Simulation summary

1. ZnInGaO4 [R3m, No. 160], Na atom occupying an In lattice site, ordered model, neutral: r²SCAN displacement of Na from the lattice site 0.32 Å
2. beta-SiC, Na atom occupying a C lattice site, charge +2, 1 unpaired electron, Na relaxed off the site: r²SCAN displacement of Na from the lattice site 0.91 Å